| Formula | Space group | System | Functional | Remark | Result |
|---|---|---|---|---|---|
| L12 Cu3Pd (111) | - | - | the study of adsorption in the RPA (on RPBE's orbitals and structures) | - | E_top − E_other for CO (RPA, most favorable other site) -0.27 eV; ΔE_RPA (top − best non-top site) for H adsorption 0.55 eV |
| K4Au8Ga | C2/m | - | r²SCAN | - | net magnetization 0.0 Bohr magnetons per atom |
| ordered inverse spinel SnZn2O4 | P4_122 | put: acceptor, on: cation, density: saturated, kelvin: 300, level: hse06-edges | py-sc-fermi, on r2SCAN's energies with HSE06's band edges | - | log₁₀(p/cm⁻³) at room temperature 0.60; log₁₀(incorporated acceptor concentration/cm⁻³) 19.2; electron chemical potential at room temperature measured from the top of the valence band 1.21 eV |
| NiTaCs2Te4 (100) | C2/c | - | r2SCAN+rVV10 | perhaps lowered by a distortion | E_surf 0.2 J/m2 |